Simulation summary

compound & space group & case & method & remark & result \\
\hline
polar orthorhombic (Pca21) HfO2 with Sc on 3.12% of the cation sites and Nb on 3.12% of the cation sites & - & stress-free, one quasi-random Hf30ScNbO64 cell, uniform polarization reversal with oxygen crossing the cation planes, through Pbcm & r²SCAN+rVV10 & not checked against measurements & switching barrier 164.0 meV per formula unit; energy of the reversed state relative to the start, with the dopants left in place 0.0 meV per formula unit; spontaneous polarization (half the charge switched along c) 68.3 μC/cm² \\
gas-phase reaction HF + SiH3OSiOSiH3 → SiHF(OSiH3)2 & - & second reactant: a molecular model of a twofold Si, which is a silylene; surface modeled: silica & transition-state theory with Eckart tunneling on r²SCAN-D4//ωB97X-D3(BJ) & not checked against measurements & log10 of the rate constant in cm³ molecule⁻¹ s⁻¹ (100 °C, high-pressure limit) -17.0; log10 of the rate constant in cm³ molecule⁻¹ s⁻¹ (200 °C, high-pressure limit) -16.2; log10 of the rate constant in cm³ molecule⁻¹ s⁻¹ (300 °C, high-pressure limit) -15.7; log10 of the rate constant in cm³ molecule⁻¹ s⁻¹ (400 °C, high-pressure limit) -15.2 \\
gaseous GeF3 & - & name: trifluorogermyl radical & ωB97M-V//ωB97X-D3(BJ) & - & Ge 4s share of the extra electron's orbital in the relaxed anion 40 %; F 2p share of the extra electron's orbital in the relaxed anion 34 %; Ge 4p share of the extra electron's orbital in the relaxed anion 21 %; share of the extra electron's orbital in the relaxed anion that lies outside the free atoms' occupied shells 4 %; root-mean-square radius of the extra electron's orbital in the relaxed anion 1.7 Å \\
bulk ScF3 & Pm-3m & etch reaction ScF3(s) + TMEDA(g) → ScF3(TMEDA)(g) (TMEDA = tetramethylethylenediamine) & r²SCAN+rVV10 & - & overall reaction energy per atom removed 1.36 eV \\
C(CH$_2$CH$_3$)CH$_2$CH$_2$CHCHCH ring adsorbed on Mo(110) & - & - & r²SCAN+rVV10//rev-vdW-DF2 & the same calculation in rev-vdW-DF2 missed its lab check on binding energies & harmonic free energy of adsorption at 10 Pa (200 °C) -1.70 eV; harmonic free energy of adsorption at 10 Pa (300 °C) -1.40 eV; harmonic free energy of adsorption at 10 Pa (400 °C) -1.10 eV \\
a-HfO$_2$ with a surface OH coverage of 6.7 per nm² & - & reaction O-H* + MoCl5 → O-MoCl4* + HCl, slab cell with a surface area of 1.19 nm² & r²SCAN+rVV10 & this method missed its lab check on barriers; one patch of a glass that a learned potential made; the saddle may be that of another motion & transition-state energy (relative to the separated reactants) -1.94 eV \\
Mg on W's site in free-standing monolayer 2H-WS2 & - & - & rev-vdW-DF2 & a lower bound, as the guest's own compounds aren't counted; not checked against measurements & formation energy when neutral (W-rich, with Mg from hcp Mg) 3.24 eV; formation energy when neutral (S-rich, with Mg from hcp Mg) 0.75 eV \\
3-layer stack of BN in Ab Ca Ab stacking & - & registry given bottom first, anions in caps & HSE06 on r²SCAN+rVV10 geometries & not checked against measurements & mean electrostatic potential at layer 2's atoms minus layer 1's (from the bottom) -88.2 mV; mean electrostatic potential at layer 3's atoms minus layer 2's (from the bottom) 88.2 mV \\